Computed values

At the r2SCAN+rVV10 level, an W_4 cluster adsorbed on the α-cristobalite SiO₂(101) surface at a coverage of 4.9 single silanols/nm² (most stable isomer not lying flat on the surface) (remark: may include a change of the surface itself) shows a closest W···W contact within the cluster of 2.33 Å, a distance to the nearest surface O atom of 2.30 Å, an overall charge state of the cluster from Bader charge analysis of 0.21 e, a Hirshfeld net spin population N↑ − N↓ of the cluster of 0.1 μB and a binding energy of the cluster to the surface, relative to the free cluster in the same frozen geometry (positive if bound) of 2.34 eV. According to r2SCAN+rVV10, a 4-atom W cluster on the bare MgO(100) surface (most stable isomer not lying flat on the surface) has a closest W···W contact within the cluster of 2.19 Å, a distance to the nearest surface O atom of 2.07 Å, an overall charge state of the cluster from Bader charge analysis of -0.16 e, a Hirshfeld net spin population N↑ − N↓ of the cluster of 0.0 μB and a binding energy of the cluster to the surface, relative to the free cluster in the same frozen geometry (positive if bound) of 3.99 eV. At the r2SCAN+rVV10 level, W_3 on TiN(111) with the next N plane completely substituted by NH groups (energetically best arrangement flat on the substrate) (remark: an idealized termination) shows a closest W···W contact within the cluster of 2.28 Å, a distance to the nearest surface N atom of 2.01 Å, an overall charge state of the cluster from Bader charge analysis of 1.21 e, a Hirshfeld net spin population N↑ − N↓ of the cluster of 1.6 μB and a binding energy of the cluster to the surface, relative to the free cluster in the same frozen geometry (positive if bound) of 3.12 eV. At the r2SCAN+rVV10 level, a 5-atom W cluster on bare WC(0001), ending in W (energetically best arrangement flat on the substrate) shows a closest W···W contact within the cluster of 2.51 Å, a distance to the nearest surface W atom of 2.51 Å, an overall charge state of the cluster from Bader charge analysis of -0.79 e, a Hirshfeld net spin population N↑ − N↓ of the cluster of 0.7 μB and a binding energy of the cluster to the surface, relative to the free cluster in the same frozen geometry (positive if bound) of 19.88 eV. According to r2SCAN+rVV10, a supported W_5 cluster on hydroxylated α-Al₂O₃(0001) at a bridging-OH density of 15.3 nm⁻² (most stable isomer not lying flat on the surface) has a closest W···W contact within the cluster of 2.31 Å, a distance to the nearest surface O atom of 2.21 Å, an overall charge state of the cluster from Bader charge analysis of 0.20 e, a Hirshfeld net spin population N↑ − N↓ of the cluster of 0.1 μB and a binding energy of the cluster to the surface, relative to the free cluster in the same frozen geometry (positive if bound) of 3.66 eV. At the r2SCAN+rVV10 level, a 4-atom W cluster on β-Si3N4(10-10) with 4.5 NH2 and 4.5 NH per nm² (lowest heaped or upright form) shows a closest W···W contact within the cluster of 2.35 Å, a distance to the nearest surface H atom of 2.27 Å, an overall charge state of the cluster from Bader charge analysis of 0.23 e, a Hirshfeld net spin population N↑ − N↓ of the cluster of 0.1 μB and a binding energy of the cluster to the surface, relative to the free cluster in the same frozen geometry (positive if bound) of 4.43 eV. At the r2SCAN+rVV10 level, W_5 on single-layer MoSe₂ (energetically best arrangement flat on the substrate) shows a closest W···W contact within the cluster of 2.28 Å, a distance to the nearest surface Se atom of 2.47 Å, an overall charge state of the cluster from Bader charge analysis of 1.04 e, a Hirshfeld net spin population N↑ − N↓ of the cluster of 0.3 μB and a binding energy of the cluster to the surface, relative to the free cluster in the same frozen geometry (positive if bound) of 4.76 eV. At the DFT (PBEsol) level, a supported W_5 cluster on θ-TaN(0001) terminated by a complete NH layer at the next N positions (energetically best arrangement flat on the substrate) (remark: an idealized termination) shows a closest W···W contact within the cluster of 2.25 Å, a distance to the nearest surface N atom of 2.00 Å, an overall charge state of the cluster from Bader charge analysis of 1.78 e, a Hirshfeld net spin population N↑ − N↓ of the cluster of 0.9 μB and a binding energy of the cluster to the surface, relative to the free cluster in the same frozen geometry (positive if bound) of 4.90 eV. At the r2SCAN+rVV10 level, the clean m-HfO₂(1̄11) surface with an adsorbed W_4 cluster (most stable isomer not lying flat on the surface) shows a closest W···W contact within the cluster of 2.25 Å, a distance to the nearest surface O atom of 2.08 Å, an overall charge state of the cluster from Bader charge analysis of 0.77 e, a Hirshfeld net spin population N↑ − N↓ of the cluster of 0.0 μB and a binding energy of the cluster to the surface, relative to the free cluster in the same frozen geometry (positive if bound) of 7.75 eV. According to r2SCAN+rVV10, W ad-cluster of 6 atoms on Pt(111) (energetically best arrangement flat on the substrate) (remark: the program warned about an electronic state) has a closest W···W contact within the cluster of 2.41 Å, a distance to the nearest surface Pt atom of 2.49 Å, an overall charge state of the cluster from Bader charge analysis of 3.23 e, a Hirshfeld net spin population N↑ − N↓ of the cluster of 1.4 μB and a binding energy of the cluster to the surface, relative to the free cluster in the same frozen geometry (positive if bound) of 22.66 eV. At the r2SCAN+rVV10 level, a cluster of 2 tungsten atoms on an octahedrally coordinated (1T) PtSe₂ monolayer (most stable isomer not lying flat on the surface) shows a closest W···W contact within the cluster of 2.21 Å, a distance to the nearest surface Se atom of 2.54 Å, an overall charge state of the cluster from Bader charge analysis of 0.66 e, a Hirshfeld net spin population N↑ − N↓ of the cluster of 1.4 μB and a binding energy of the cluster to the surface, relative to the free cluster in the same frozen geometry (positive if bound) of 2.61 eV. According to r2SCAN+rVV10, W_6 on single-layer WS₂ (most stable isomer not lying flat on the surface) has a closest W···W contact within the cluster of 2.42 Å, a distance to the nearest surface S atom of 2.32 Å, an overall charge state of the cluster from Bader charge analysis of 1.71 e, a Hirshfeld net spin population N↑ − N↓ of the cluster of 1.2 μB and a binding energy of the cluster to the surface, relative to the free cluster in the same frozen geometry (positive if bound) of 5.90 eV. At the DFT (PBEsol) level, a 5-atom W cluster on bare β-Mo2N(001) (lowest heaped or upright form) shows a closest W···W contact within the cluster of 2.44 Å, a distance to the nearest surface N atom of 2.03 Å, an overall charge state of the cluster from Bader charge analysis of 0.53 e, a Hirshfeld net spin population N↑ − N↓ of the cluster of 0.0 μB and a binding energy of the cluster to the surface, relative to the free cluster in the same frozen geometry (positive if bound) of 14.34 eV. According to r2SCAN+rVV10, a 6-atom W cluster on bare wurtzite ZnO(10-10) (lowest heaped or upright form) has a closest W···W contact within the cluster of 2.32 Å, a distance to the nearest surface O atom of 2.00 Å, an overall charge state of the cluster from Bader charge analysis of 1.82 e, a Hirshfeld net spin population N↑ − N↓ of the cluster of 0.1 μB and a binding energy of the cluster to the surface, relative to the free cluster in the same frozen geometry (positive if bound) of 10.47 eV. At the r2SCAN+rVV10 level, W cluster with 4 atoms on a free-standing MoS₂ single layer containing V_S at one in 16 top S sites (energetically best arrangement flat on the substrate) (remark: the flat form isn't level) shows a closest W···W contact within the cluster of 2.28 Å, a distance to the nearest surface S atom of 2.34 Å, an overall charge state of the cluster from Bader charge analysis of 1.43 e, a Hirshfeld net spin population N↑ − N↓ of the cluster of 0.0 μB and a binding energy of the cluster to the surface, relative to the free cluster in the same frozen geometry (positive if bound) of 7.65 eV. According to r2SCAN+rVV10, a 4-atom W cluster on Ta(110) (lowest flat-lying form) has a closest W···W contact within the cluster of 2.53 Å, a distance to the nearest surface Ta atom of 2.55 Å, an overall charge state of the cluster from Bader charge analysis of -1.49 e, a Hirshfeld net spin population N↑ − N↓ of the cluster of 0.0 μB and a binding energy of the cluster to the surface, relative to the free cluster in the same frozen geometry (positive if bound) of 16.85 eV.